Compound & Space group & Functional & Result & measured \\
\hline
Na$_{2}$AcIrH$_{8}$ & #164 & r2SCAN shifted to the HSE06 gap & static refractive index n(0) 2.06; high-frequency dielectric constant 4.26; n(589 nm) 2.15; birefringence in the long-wavelength limit 0.078; double refraction for 589 nm light 0.074; Abbe value 17 & - \\
Rb$_{3}$Au$_{2}$TlSb$_{2}$ & #6 & r2SCAN+rVV10 shifted to the HSE06 gap & static refractive index n(0) 3.28; high-frequency dielectric constant 10.8; n(589 nm) 3.60; birefringence in the long-wavelength limit 0.628; double refraction for 589 nm light 0.674; direct absorption onset at α = 1 μm⁻¹ 1.21 eV & - \\
C$_{6}$H$_{6}$N$_{2}$O$_{5}$ & #2 & r2SCAN+rVV10 shifted to the HSE06 gap & static refractive index n(0) 1.73; high-frequency dielectric constant 2.99; n(589 nm) 1.77; birefringence in the long-wavelength limit 0.423; double refraction for 589 nm light 0.462; Abbe value 27 & - \\
KMnF$_{3}$ & #140 & r2SCAN+U shifted to the HSE06 gap & static refractive index n(0) 1.47; high-frequency dielectric constant 2.17; n(589 nm) 1.48; birefringence in the long-wavelength limit 0.002; double refraction for 589 nm light 0.002; Abbe value 75 & KMnF3 (Pm-3m): refractive index 1.447 (at 589 nm); KMnF3 (cubic, Pm-3m): electronic permittivity 2.1 (300 K, infrared reflection) \\
Rb$_{2}$PuO$_{2}$Cl$_{4}$ & #12 & r2SCAN+rVV10 shifted to the HSE06 gap & static refractive index n(0) 1.75; high-frequency dielectric constant 3.08; n(589 nm) 1.80; birefringence in the long-wavelength limit 0.033; double refraction for 589 nm light 0.044; Abbe value 19 & - \\
KPuSn$_{2}$F$_{8}$ & #2 & r2SCAN shifted to the HSE06 gap & static refractive index n(0) 1.59; high-frequency dielectric constant 2.54; n(589 nm) 1.61; birefringence in the long-wavelength limit 0.047; double refraction for 589 nm light 0.053; Abbe value 47 & - \\
Rb$_{4}$PaF$_{10}$ & #12 & r2SCAN shifted to the HSE06 gap & static refractive index n(0) 1.47; high-frequency dielectric constant 2.16; n(589 nm) 1.48; birefringence in the long-wavelength limit 0.078; double refraction for 589 nm light 0.094; Abbe value 43 & - \\
C$_{13}$H$_{14}$ClN$_{3}$O$_{2}$ & #4 & r2SCAN+rVV10 shifted to the HSE06 gap & static refractive index n(0) 1.74; high-frequency dielectric constant 3.04; n(589 nm) 1.79; birefringence in the long-wavelength limit 0.239; double refraction for 589 nm light 0.272; Abbe value 24 & - \\
ordered Mg$_{2}$Sn$_{0.5}$Ge$_{0.5}$ & #123 & r2SCAN shifted to the HSE06 gap & static refractive index n(0) 3.85; high-frequency dielectric constant 14.8; n(589 nm) 5.15; birefringence in the long-wavelength limit 0.089; double refraction for 589 nm light 0.088; direct absorption onset at α = 1 μm⁻¹ 1.59 eV & - \\
TlAtCl$_{4}$ & #70 & r2SCAN+rVV10 shifted to the HSE06 gap & static refractive index n(0) 2.08; high-frequency dielectric constant 4.34; n(589 nm) 2.19; birefringence in the long-wavelength limit 0.476; double refraction for 589 nm light 0.567; Abbe value 13 & - \\
C$_{30}$H$_{22}$N$_{4}$O$_{8}$ & #2 & r2SCAN+rVV10 shifted to the HSE06 gap & static refractive index n(0) 1.81; high-frequency dielectric constant 3.27; n(589 nm) 1.86; birefringence in the long-wavelength limit 0.404; double refraction for 589 nm light 0.457; Abbe value 21 & - \\
HgPoCl & C2/m & r2SCAN+rVV10 shifted to the HSE06 gap & static refractive index n(0) 3.17; high-frequency dielectric constant 10.1; n(589 nm) 3.27; birefringence in the long-wavelength limit 1.511; double refraction for 589 nm light 0.757; direct absorption onset at α = 1 μm⁻¹ 0.87 eV & - \\